DFT results

low-density non-crystalline InGaZnO4 (mass density 5.24 g/cm³), O atom (bonded to 2 In and 2 Zn; 3.98 Å from the defect) at an O vacancy (charge 0; the missing O was bonded to 1 In, 2 Ga and 1 Zn; nearest metals Zn at 1.7 Å, Ga at 1.8 Å, Ga at 1.9 Å, In at 2.5 Å and Zn at 3.7 Å); r2SCAN (remark: not checked against measurements; a learned potential made the glass; with the core hole its sign may differ); initial-state O 1s binding energy relative to the average for oxygen in the defect-free film -0.29 eV; O 1s binding energy shift without final-state effects, relative to the same atom in the absence of the defect 0.02 eV
amorphous SiO2 with a surface OH concentration of 4.1 × 10¹⁴ cm⁻², etch step (*O)3Si(OH) + HCl(g) + H2O(g) → (*O)3SiCl + H2O(g) + H2O(g) (HCl replacing OH, with H2O as the proton's relay), one Si at the site coordinated before the step to O at 1.59, 1.61, 1.64 and 1.65 Å, 1.45 nm² simulation cell; RPBE//r2SCAN+rVV10 (remark: r2SCAN+rVV10 missed its lab check on barriers; a higher saddle may lie on the way; one patch of a glass that a learned potential made; one site of one small amorphous model; the saddle covers only a later part of the step; the saddle covers only part of the step; the surface is metastable, as it has a lower form); activation energy of the reverse reaction, measured from the adsorbed products 0.19 eV